DFT (LDA) predicts that V₂Mo₅S₁₃ (space group R3, #146) has a computed smallest valence-to-conduction band separation at the same k-point of 0.23 eV.
DFT-HSE06 gives Na₈(O₂)(PO₄)₂ (space group C2/m, #12) a computed smallest valence-to-conduction band separation at the same k-point of 4.59 eV.
DFT-HSE06 predicts that CsBaGaTe₃ (space group Cmcm, #63) has a computed smallest valence-to-conduction band separation at the same k-point of 1.28 eV.
DFT-HSE06 gives SrSnN2 (space group I-42d) a computed smallest valence-to-conduction band separation at the same k-point of 2.18 eV.
DFT-HSE06 predicts that VSbO5 (space group C2/c) has a computed smallest valence-to-conduction band separation at the same k-point of 3.50 eV.
DFT-HSE06 predicts that Cu₃PaSe₄ (space group P-43m, #215) has a computed smallest valence-to-conduction band separation at the same k-point of 1.30 eV.
DFT-HSE06 gives ZnBe₂O₃ (space group Cc, #9) a computed smallest valence-to-conduction band separation at the same k-point of 5.52 eV.
DFT-HSE06 predicts that InAsO₄ (space group P2₁/c, #14) has a computed smallest valence-to-conduction band separation at the same k-point of 2.57 eV.
DFT-HSE06 predicts that Cs₃Cu₂I₅ (space group Pnma, #62) has a computed smallest valence-to-conduction band separation at the same k-point of 3.85 eV. When it is measured, the band gap is 3.8 eV (single crystal).
DFT-HSE06 gives Th₃N₂S₂F₂ (space group I-4m2, #119) a computed smallest valence-to-conduction band separation at the same k-point of 2.27 eV.
DFT-HSE06 gives LaNCl (space group C2/m, #12) a computed smallest valence-to-conduction band separation at the same k-point of 1.22 eV.
r2SCAN+rVV10 predicts that MnClF (space group Pmmn, #59) has a computed smallest valence-to-conduction band separation at the same k-point of 3.58 eV.
DFT-HSE06 predicts that CsCuSnF6 (space group I-4m2) has a computed smallest valence-to-conduction band separation at the same k-point of 2.85 eV.
DFT-HSE06 gives LaWO₄Cl (space group Pnma, #62) a computed smallest valence-to-conduction band separation at the same k-point of 4.80 eV.
DFT-HSE06 predicts that PbLa₂F₂ (space group P-3m1, #164) has a computed smallest valence-to-conduction band separation at the same k-point of 0.77 eV.
DFT-r2SCAN predicts that CaY3H11 (space group R3m) has a computed smallest valence-to-conduction band separation at the same k-point of 2.30 eV.
DFT-HSE06 gives LuAgTe₂ (space group P2/m, #10) a computed smallest valence-to-conduction band separation at the same k-point of 1.69 eV.
DFT-PBE gives Cs₁₀Cd₂O₇ (space group P-1, #2) a computed smallest valence-to-conduction band separation at the same k-point of 1.28 eV.
DFT-r2SCAN predicts that Si₅O(AsO₄)₆ (space group R-3, #148) has a computed smallest valence-to-conduction band separation at the same k-point of 4.55 eV.
DFT-HSE06 predicts that CsSbSe2 (space group P21/c) has a computed smallest valence-to-conduction band separation at the same k-point of 2.19 eV.
DFT-HSE06 predicts that CuBeBr3 (space group C222) has a computed smallest valence-to-conduction band separation at the same k-point of 3.97 eV.
DFT-HSE06 gives Cs₂LiRhI₆ (space group P-3m1, #164) a computed smallest valence-to-conduction band separation at the same k-point of 2.23 eV.
DFT-HSE06 gives KNa₃Th₂P₄ (space group P-3m1, #164) a computed smallest valence-to-conduction band separation at the same k-point of 1.97 eV.
DFT-HSE06 gives CuAlTe₂ (space group Cmmm, #65) a computed smallest valence-to-conduction band separation at the same k-point of 1.64 eV. In the lab, CuAlTe2 (I-42d) shows a band gap of 2.06 eV (approximate).